Computed values

DFT-r2SCAN predicts that cubic boron arsenide (BAs) (F4̄3m) (tensile loading in the [221] direction, uniaxial stress state) has a min. B-As distance at max. stress (neighbors defined at zero strain) of 2.07 angstrom and a max. B-As interatomic distance at max. stress (zero-strain neighbor list) of 2.37 angstrom.